Calculated properties

a-HfO2 with an OH site density of 6.7 sites/nm², reaction O-[C4H12NSi]* + Hf(NMe2)4 → O-Hf(NMe2)3* + [C4H12NSi]NMe2 (Hf(NMe2)4 = tetrakis(dimethylamido)hafnium) at a full inhibitor layer of bis(dimethylamino)dimethylsilane (bound by SiMe2(NMe2)2 + H* → SiC4H12N* + C2H7N; 1.7 per nm²), 10 Pa gas pressure, 1.19 nm² cell by transition-state theory on ωB97M-V//r²SCAN+rVV10 (remark: not checked against measurements; a higher saddle may lie on the way; an unconfirmed saddle; one patch of a glass that a learned potential made; other bonds change too; with estimated vibrations) -> common logarithm of the net per-site reaction rate in s⁻¹ at 150 °C, competition from other reactions ignored -15.0, common logarithm of the net per-site reaction rate in s⁻¹ at 250 °C, competition from other reactions ignored -13.5, common logarithm of the net per-site reaction rate in s⁻¹ at 350 °C, competition from other reactions ignored -12.4
pristine Ru(0001), reaction [C4H9S]* + AlH3(NMe3) → H* + [C4H9S]AlH2(NMe3) (AlH3(NMe3) = trihydrido(trimethylamine)aluminium) at a full inhibitor layer of butanethiol (bound by BuSH → C4H9S* + ½ H2; 5.7 per nm²), 10 Pa gas pressure, 1.57 nm² cell by transition-state theory on rev-vdW-DF2//r²SCAN+rVV10 (remark: not checked against measurements; from a constrained structure, not a true saddle; other bonds change too; the top may be a constrained point on the way into the layer; with estimated vibrations) -> common logarithm of the net per-site reaction rate in s⁻¹ at 150 °C, competition from other reactions ignored -28.3, common logarithm of the net per-site reaction rate in s⁻¹ at 250 °C, competition from other reactions ignored -22.9, common logarithm of the net per-site reaction rate in s⁻¹ at 350 °C, competition from other reactions ignored -19.2